Calculated properties

compound & space group & method & remark & energy of mixing from MoN and TiN in the Pm-3m structure [meV/atom] \\
\hline
Ti$_{2}$MoN$_{3}$ & No. 123 & MACE-MPA-0 (machine-learned potential) & doubtful: the cell and its end members may not have kept one structure & -52.83 \\